Calculated properties

## Mo at the Σ3 (111)[1-10] symmetric tilt grain boundary in bcc W, most stable site, one solute atom per 0.70 nm²
r²SCAN results
r_min(Mo–W) measured from the solute: 2.69 Å
Bader charge of the molybdenum solute: 0.17 e
atomic volume of the Mo solute (Voronoi): 17.4 Å^3